Computed values

crystal  space group  case  functional  typical Hf–Hf NN distance [Å]  typical shortest Hf–Sc distance for each Hf atom [Å]  typical shortest Hf–Al distance for each Hf atom [Å]  typical Sc–Sc NN distance [Å]  typical shortest Sc–Al distance for each Sc atom [Å]  typical Al–Al NN distance [Å]
Al3Sc  Pm-3m  randomly placed Hf atoms on Sc sites, 12.0 per 100 lattice sites, or 48% of the Sc sites  DFT (PBEsol)  4.06  4.06  2.87  4.06  2.87  2.87